The (10-10) surface of Mn4B2S6O25 [P-3] (ending in 2 O over O, from the bulk band edges) was studied in HSE06, where its IP equals 9.56 eV. The (0 0 1) surface of orthorhombic Mg₂O₅W [Cmcm] (terminated by Mg over O, from the bulk band edges) was studied in r2SCAN, where its IP equals 7.29 eV. The (0 0 1) surface of monoclinic chromyl fluoride [P2₁/c] (terminated by F over O, from the bulk band edges) was studied in r2SCAN+rVV10, where its IP equals 9.20 eV. The (11-20) surface of rhombohedral I₁₂La₆NaOs [R-3] (terminated by I over I, from the bulk band edges) was studied in r2SCAN+rVV10, where its IP equals 4.64 eV. Within r2SCAN, the (110) surface of Zn2Ti3O8 [C2/m] (ending in O over O and Zn, from the bulk band edges) is found to have an IP of 6.95 eV. Within r2SCAN, the (100) surface of RuP3 [P-1] (ending in P over 2 P, from the bulk band edges) is found to have an IP of 5.24 eV. The (0 1 0) surface of monoclinic BiCuO₂ [P2₁/m] (terminated by BiCuO₂ over BiCuO₂, from the bulk band edges) was studied in HSE06, where its IP equals 5.23 eV. The (0001) surface of rhombohedral ordered Ga₁.₅Al₀.₅O₃ [R-3] (terminated by Ga over 3 O and Al, from the bulk band edges) was studied in r2SCAN, where its IP equals 6.90 eV.